compound & symmetry & case & method & remark & result \\
\hline
Ga4 N6 Sc1 Y1 & Cm & (001) plane strained biaxially by +2.4% & GLLB-SC & - & electron band mass 0.37 m0 \\
PbVO3 & Pm-3m & on the lattice of PbSbO3 & PW91 & - & magnetic moment 0.20 Bohr magnetons per atom \\
NbMn2P12 & C2/c & - & GGA-PBE & - & magnetic moment 0.04 Bohr magnetons per atom \\
Bi1 Co2 Li3 O6 & C2/m & - & PBE+U & - & magnetic moment 0.00 Bohr magnetons per atom \\
As3 In6 P2 Sb1 & Cm & - & GGA-PBEsol & - & calculated bandgap 0.00 eV \\
S6 Sn1 Ti1 Zr1 & - & ultrathin sheet & HSE03 & - & calculated minimum direct energy gap 1.662 eV \\
Ge1 N2 O1 Si1 & Cc & +2% uniaxial deformation along [010] & GGA-PBEsol & - & electron band mass 0.42 m0 \\
ordered Ga$_{0.5}$Al$_{0.5}$N & P3m1 & P3m1 atomic arrangement with 33% mixed pairs & PET-OMat-S (machine-learned potential) & - & relative energy vs. the P3m1 ordering with 17% heteroatomic pairs 0.444 meV/atom \\
ordered ZrCoP$_{0.5}$Sb$_{0.5}$ & R3m & at 4.5 gigapascals & GGA-PBE & - & cell volume per atom 16.7 Å³ per atom \\
alpha-LiAlO$_{2}$ & R$\bar{3}$m & at 6 gigapascals & HSE06@PBE & - & calculated bandgap 8.44 eV \\
ordered NiGe$_{0.25}$Si$_{0.75}$ & R3 & - & GGA-PBEsol & - & enthalpy of formation -0.42 eV per atom \\
Al1 Ba2 O6 Ta1 & Fm$\bar{3}$m & - & r²SCAN & - & B$_{0}$ 178 GPa \\
ordered HfTa$_{0.5}$Nb$_{0.5}$C$_{2}$ & C2/m & sheared by +2.25% between the [010] and [100] axes & r²SCAN & - & mean NN distance 2.242 Å; shortest Ta nearest-neighbour distance 2.224 Å; distance from Ta to its farthest first-shell neighbor 2.263 Å \\
ordered In$_{0.5}$Ga$_{0.5}$N & P3m1 & (11$\bar{2}$0) plane strained biaxially by +1.5% & GGA-PBEsol & - & cell volume per atom 13.6 Å³ per atom \\
ordered Sn$_{0.5}$Ge$_{0.5}$Se & P4mm & - & r2SCAN+rVV10 & - & cell volume per atom 26.0 Å³ per atom \\
ordered In$_{0.4}$Ga$_{0.4}$Al$_{0.2}$P & R3m & - & HSE & - & calculated minimum direct energy gap 1.823 eV \\
L12 Ni$_{3}$Fe & Pm$\bar{3}$m & (110) plane strained biaxially by +0.8% & GGA-PBEsol & - & density 8.991 g cm⁻³; mean NN distance 2.452 Å; shortest Fe nearest-neighbour distance 2.452 Å; distance from Fe to its farthest first-shell neighbor 2.485 Å; out-of-plane strain ε$_{⊥}$ for the (110) orientation -0.535 % \\
BiSc2N3 & Immm & - & PET-MAD-S 1.6+D3(BJ) (machine-learned potential) & - & shear modulus (VRH average) 117.5 GPa; Young's modulus E in the Hill approximation 288.0 GPa \\
Fe3 Ge6 Mo3 Zr1 & Cmm2 & - & rSCAN & not the ground state & density of states within about 0.4 eV of the Fermi energy 0.486 states/eV per atom; spin polarisation in the vicinity of the Fermi level -18.80 %; largest local magnetic moment (spin contribution) 2.650 Bohr magnetons \\
Al2 Co1 Mn1 & P4/mmm & (110) plane strained biaxially by -2.4% & MACE-MPA-0 (machine-learned potential) & - & total energy per atom referenced to zero strain 8.754 meV/atom; half-trace of the in-plane stress tensor (compression negative) -4.699 GPa \\
Sr2InNiO5 & Ima2 & - & r²SCAN & - & calculated band gap on the k-point mesh, which may exceed the true gap (0 if below 0.1 eV) 0.00 eV \\
HfTiNbN3 & P-3m1 & P-3m1 order with 33% unlike pairs & WC & doubtful: it includes the strain energy of another functional's geometry & enthalpy of formation -1.63 eV per atom \\
CuPt-ordered In$_{0.5}$Ga$_{0.5}$Sb & R3m & - & GGA-PBE & - & unit-cell parameter a 4.544 Å; cell parameter along the c axis 22.32 Å; density 5.343 g cm⁻³; mean NN distance 2.740 Å \\
ZnTiMoO6 & Cm & - & DFT-LDA & - & density 5.010 g cm⁻³; mean NN distance 1.811 Å; unit-cell parameter a 9.482 Å; b 3.670 Å; cell parameter along the c axis 6.357 Å; lattice parameter β (conventional cell) 113.9 degrees \\